{"formula": "Ta2NbRh9", "sg": "P-3m1, trigonal", "xc": "DFT-r2SCAN", "E_f [eV/atom]": -0.62}
{"formula": "Cs3SO4H", "sg": "P-43m, cubic", "xc": "DFT-HSE06", "E_f [eV/atom]": -1.51}
{"formula": "GaBAsSb", "sg": "Cc, monoclinic", "xc": "DFT-PBEsol", "E_f [eV/atom]": 0.07}
{"formula": "Hg3SSe2", "sg": "Cmc21, orthorhombic", "xc": "DFT-r2SCAN", "E_f [eV/atom]": -0.24}
{"formula": "PbSiC3", "sg": "R-3m, rhombohedral", "xc": "SCAN", "remark": "doubtful: it includes the strain energy of another functional's geometry", "E_f [eV/atom]": 1.01}
{"formula": "FrFeF6", "sg": "R-3m", "xc": "DFT-r2SCAN", "E_f [eV/atom]": -2.38}
{"formula": "CaTlSbCl6", "sg": "P312, trigonal", "xc": "PET-OMAD-S (machine-learned potential)", "E_f [eV/atom]": -1.44}
{"formula": "ordered Mg0.75Cd0.25O", "sg": "P4/mmm, tetragonal", "xc": "rMS-RPBEl", "E_f [eV/atom]": -2.07}